First-principles data

optB88-vdW//r²SCAN+rVV10 predicts that the reaction Ru(EtCp)2 → C14H17Ru* + H* (by C-H scission; Ru(EtCp)2 = bis(ethylcyclopentadienyl)ruthenium) at a full inhibitor layer of benzoic acid (bound by PhCOOH → C7H5O2* + ½ H2; 1.9 per nm²), less one molecule per cell, on bare Ru(0001) (1.57 nm² cell) (remark: not checked against measurements; no path to this product was searched; the inhibitors move aside, over an unknown barrier) has a ΔE_rxn (separated reactants → adsorbed products) of -3.03 eV.
r²SCAN+rVV10 gives the reaction RuCpEt(CO)2 → Ru(C5H5)Et(CO)* + CO (RuCpEt(CO)2 = dicarbonyl(cyclopentadienyl)(ethyl)ruthenium) at a full inhibitor layer of acetic acid (bound by AcOH + OH* → C2H3O2* + H2O; 3.4 per nm²) on amorphous SiO2 with 4.1 OH/nm² (1.45 nm² cell) (remark: not checked against measurements; one patch of a glass that a learned potential made; the slab has a lower form) a ΔE_rxn (separated reactants → adsorbed products) of 1.50 eV.
HSE06-D3(BJ)//r²SCAN+rVV10 predicts that the reaction O-[C3H9Si]* + ZrCp(NMe2)3 → O-Zr(C5H5)(NMe2)2* + [C3H9Si]NMe2 (ZrCp(NMe2)3 = (cyclopentadienyl)tris(dimethylamido)zirconium) at a full inhibitor layer of (dimethylamino)trimethylsilane (bound by SiMe3(NMe2) + H* → SiC3H9* + C2H7N; 2.5 per nm²) on amorphous HfO2 with 6.7 OH/nm² (1.19 nm² cell) (remark: not checked against measurements; a spectator ligand has slipped on or left its metal; one patch of a glass that a learned potential made) has a ΔE_rxn (separated reactants → adsorbed products) of 0.78 eV.
HSE06-D3(BJ)//r²SCAN+rVV10 predicts that the reaction O-[C3H9Si]* + HfCl4 → O-HfCl3* + [C3H9Si]Cl at a full inhibitor layer of (dimethylamino)trimethylsilane (bound by SiMe3(NMe2) + H* → SiC3H9* + C2H7N; 2.8 per nm²) on native cobalt oxide, modelled as wurtzite CoO(0001) with 5.7 bridging OH/nm² (1.40 nm² cell) (remark: not checked against measurements; other bonds change too) has a ΔE_rxn (separated reactants → separated products) of -1.42 eV.
r²SCAN+rVV10 predicts that the reaction O-[C6H11]* + Hf(NMe2)4 → O-Hf(NMe2)3* + [C6H11]NMe2 (Hf(NMe2)4 = tetrakis(dimethylamido)hafnium) at a full inhibitor layer of 3-hexyne (bound by hexyne + H* → C6H11*; 2.7 per nm²) on amorphous WO3 with 4.1 OH/nm² (model of the native oxide on W) (1.46 nm² cell) (remark: not checked against measurements; a surface atom is drawn up, over an unknown barrier; one patch of a glass that a learned potential made) has a ΔE_rxn (separated reactants → adsorbed products) of 0.14 eV and a ΔE_rxn (separated reactants → separated products) of -0.54 eV.
RPBE//r²SCAN+rVV10 gives the reaction O-H* + Mo(NtBu)2(NMe2)2 → O-Mo(NtBu)(NHtBu)(NMe2)2* (Mo(NtBu)2(NMe2)2 = bis(tert-butylimido)bis(dimethylamido)molybdenum) on disordered RuO2 layer on Ru(0001), with 3.8 OH per nm² (a model of ruthenium's native oxide) (1.57 nm² cell) (remark: not checked against measurements; its electronic state is in doubt; one patch of a glass that a learned potential made) a ΔE_rxn (separated reactants → adsorbed products) of 0.63 eV.
rev-vdW-DF2//r²SCAN+rVV10 predicts that the reaction AlCl3 → AlCl* + Cl* + Cl* at a full inhibitor layer of (dimethylamino)trimethylsilane (bound by SiMe3(NMe2) → SiC5H14N* + ½ H2; 2.0 per nm²) on clean Mo(110) surface (1.54 nm² cell) (remark: not checked against measurements; the inhibitors move aside, over an unknown barrier) has a ΔE_rxn (separated reactants → adsorbed products) of -2.50 eV.
rev-vdW-DF2//r²SCAN+rVV10 gives the reaction Co(CO)2(C5H4)* + H2 → Co(CO)(C5H4)(H2)* + CO (with the co-reactant's H-H bond parted) on Cu2O(100) with 5.6 bridging OH per nm² (a model of copper's native oxide), carrying the product of CoCp(CO)2 → C7H4CoO2* + H* (by C-H scission) (1.43 nm² cell) (remark: not checked against measurements; the precursor's own reaction is doubtful) a ΔE_rxn (separated reactants → adsorbed products) of 0.84 eV, a ΔE_rxn (separated reactants → separated products) of 1.05 eV, a net reaction energy with reactants and products at infinite separation and the surface annealed of 0.97 eV and an energy of desorption of the volatile product of 0.22 eV.